TaIn5S2 [P-6m2] by r²SCAN => net magnetic moment μ 0.0 μB/atom
GaLiSi2N4 [I-4] by r2SCAN+rVV10 => net magnetic moment μ 0.0 μB/atom
MgBaGeH [P4/nmm] by r2SCAN+rVV10 => net magnetic moment μ 0.0 μB/atom
Zr10ReSb5 [I422] by r²SCAN => net magnetic moment μ 0.0 μB/atom
PdLi [I4_1/amd] by r²SCAN => net magnetic moment μ 0.0 μB/atom
RhK3As [P4/nmm] by r²SCAN => net magnetic moment μ 0.0 μB/atom
PbMgEr6 [Fm-3m] by r²SCAN (remark: 4f moments left out) => net magnetic moment μ 0.3 μB/atom
Be3K2As3 [P-62m] by r2SCAN+rVV10 => net magnetic moment μ 0.0 μB/atom
Tl2CdAs2Te5 [R3m] by r2SCANh => net magnetic moment μ 0.0 μB/atom
In4Ir4Sr3 [I-43m] by r²SCAN => net magnetic moment μ 0.0 μB/atom
YZrB4 [P6/mmm] by r²SCAN => net magnetic moment μ 0.0 μB/atom
Zn4Cu2PdYb2 [C2/m] by r²SCAN => net magnetic moment μ 0.0 μB/atom
Ti3MoC4 [Pmmm] by GGA-PBE => net magnetic moment μ 0.0 μB/atom
Nb5B8Cl2 [R-3m] by r²SCAN => net magnetic moment μ 0.0 μB/atom
IrBeP [P213] by r²SCAN => net magnetic moment μ 0.0 μB/atom
PtSc2 [Pnma] by r²SCAN => net magnetic moment μ 0.0 μB/atom
Na4HfMo4O16 [I41/a] by r²SCAN => net magnetic moment μ 0.0 μB/atom
AuPd2Lu [I-4m2] by GGA-PBEsol => net magnetic moment μ 0.0 μB/atom
SiI2 [P-3m1] by r2SCAN+D4 => net magnetic moment μ 0.0 μB/atom
ZnC8 [P-3m1] by r2SCAN+rVV10 => net magnetic moment μ 0.0 μB/atom
ZnCN2 (zinc carbodiimide) [P3_121] by r²SCAN => net magnetic moment μ 0.0 μB/atom
AgO2 [Cccm] by r²SCAN => net magnetic moment μ 0.0 μB/atom
Sn4BaTe5 [I4/m] by r²SCAN => net magnetic moment μ 0.0 μB/atom
CuLiCN2 [Cmme] by r²SCAN => net magnetic moment μ 0.0 μB/atom